Simulation summary

According to HSE06, orthorhombic Hf2ZrTiN2 [Amm2] has a theoretical band-gap energy of 0.00 eV.

At the HSE06 level, trigonal TaVN2 [P321] shows a theoretical band-gap energy of 0.00 eV.

According to HSE06, wurtzite BeTe [P63mc] (+1.5% biaxial strain in the (11-20) plane, other dimensions held) has a theoretical band-gap energy of 2.87 eV. Experimentally, unstrained BeTe (zinc blende, F-43m) has a band gap of 2.8 eV (300 K, indirect, optical reflection).

According to WC, trigonal ordered In0.5Ga0.5P [P3m1] (-2.25% uniaxial strain along [1-100]) has a theoretical band-gap energy of 0.52 eV. Experiment gives In0.5Ga0.5P (phase not stated) a band gap of 1.83 eV (p-type layer in tandem cell).

According to PBEsol, rhombohedral TiIr3 [R-3m] has a theoretical band-gap energy of 0.00 eV.

At the HSE06 level, Rb3NbSeTe3 [R3m] (+2.4% biaxial strain in the (0001) plane) shows a theoretical band-gap energy of 1.97 eV.

According to HSE06, rhombohedral ordered Ga0.5Al0.5N [R3m] has a theoretical band-gap energy of 4.02 eV.

According to HSE06+D3(BJ), monoclinic ordered Bi2Se0.5Te2.5 [C2/m] has a theoretical band-gap energy of 0.70 eV.

At the CAM-B3LYP level, wurtsalt ZnZrN2 (at 2.5 GPa) shows a theoretical band-gap energy of 6.16 eV.

According to PBEsol, Zr2N2O [C2/m] has a theoretical band-gap energy of 2.19 eV.

According to PBEsol, Sr3In4O9 [R3] has a theoretical band-gap energy of 1.76 eV.

At the DD-r2SCANH level, CsLiHgS2 [I-4m2] shows a theoretical band-gap energy of 2.70 eV.